Computed values

formula & system & theory & remark & result \\
\hline
reaction H2* → 2 H* on Ru(10-15) precovered with 1.8 dmbd per nm² & 1.69 nm² cell, dmbd: 2,3-dimethylbutadiene & RPBE//rev-vdW-DF2 & no saddle was found on the path & energy of the proposed path's top above the separately adsorbed products 0.69 eV; energy of the proposed path's top relative to the gas-phase reactant -0.33 eV \\
the reaction Si2H6* → SiH3SiH2* + H* on Si-terminated CoSi2(111) precovered with 5.4 Co per nm² & 1.12 nm² cell & r²SCAN+rVV10//rev-vdW-DF2 & the same calculation in rev-vdW-DF2 missed its lab check on clean surfaces' barriers; may include the slab's own magnetism; no saddle was found on the path; a reactant or product has no intact minimum & energy of the proposed path's top above the separately adsorbed products 0.97 eV; energy of the proposed path's top relative to the gas-phase reactant -2.69 eV \\
HI* → H* + I* on CH2CHCH2-precovered Ir(111) (2.9 CH2CHCH2/nm²) & lateral cell area: 1.03 nm² & rev-vdW-DF2 & this method missed its lab check on clean surfaces' barriers; no saddle, as the path falls straight to the products & energy of the proposed path's top above the separately adsorbed products 1.65 eV \\
dissociation of adsorbed SiH2Cl2 into SiH2Cl* and Cl* on Si-terminated TaSi2(10-12) bearing 7.9 CH3 per nm² & lateral cell area: 1.53 nm² & optB88-vdW//rev-vdW-DF2 & the same calculation in rev-vdW-DF2 missed its lab check on clean surfaces' barriers; the surface itself rearranges; the layer has a lower arrangement that the search missed; the layer rearranges into a higher form than its reference, and a lower one may exist; the barrier may be far too high, as the top wasn't joined to the reactant; no saddle, as the path falls straight to the products; further bonds break past the saddle & energy of the proposed path's top above the separately adsorbed products 3.20 eV \\
WO2(ads) → WO(ads) + O(ads) on tetragonal WSi2(112) (Si termination, O precoverage 12.1 nm⁻²) & lateral cell area: 1.24 nm² & optB88-vdW//rev-vdW-DF2 & the same calculation in rev-vdW-DF2 missed its lab check on clean surfaces' barriers; the surface itself rearranges; the layer rearranges into a higher form than its reference, and a lower one may exist; may include a further rebuilding of the surface; no saddle, and the path may rise further & energy of the proposed path's top above the separately adsorbed products 0.89 eV \\
SiH3CH3* → CH3* + SiH3* on the (100) face of CoSi, Co/Si-terminated, with 2.6 acac nm⁻² preadsorbed & 1.56 nm² cell, acac: acetylacetonate & RPBE//rev-vdW-DF2 & no saddle, and the path may rise further & energy of the proposed path's top above the separately adsorbed products 0.22 eV; energy of the proposed path's top relative to the gas-phase reactant 1.64 eV \\
HCl(ad) → Cl(ad) + H(ad) on the Si-terminated Mo3Si(110) slab pre-dosed with 11.8 N per nm² & lateral cell area: 1.35 nm² & r²SCAN+rVV10//rev-vdW-DF2 & the same calculation in rev-vdW-DF2 missed its lab check on clean surfaces' barriers; the surface itself rearranges; the layer rearranges into a higher form than its reference, and a lower one may exist; the layer has a lower arrangement that the search missed; counts from the reactant's rearranged layer; the top may be too high, as its layer is in a higher form than the reactant's; may include a further rebuilding of the surface; the barrier may be far too high, as the top wasn't joined to the reactant; no saddle, as the path falls straight to the products & energy of the proposed path's top above the separately adsorbed products 3.59 eV \\
surface reaction H2O2(ads) → 2 OH(ads) on Mo(110) with PF3 preadsorbed at a coverage of 3.6 nm⁻² & lateral cell area: 1.12 nm² & optB88-vdW//rev-vdW-DF2 & the same calculation in rev-vdW-DF2 missed its lab check on clean surfaces' barriers; a lower path, on which other bonds change too, may exist; no saddle, as the path falls straight to the products; a reactant or product has no intact minimum & energy of the proposed path's top above the separately adsorbed products 5.61 eV; energy of the proposed path's top relative to the gas-phase reactant -1.06 eV \\